First-principles data

1. tetragonal Zr-Ti-Co compound ZrTi₅Co₄ in #123: r2SCAN dNN(Ti–Co) 2.59 Å, NN Zr–Zr separation 3.01 Å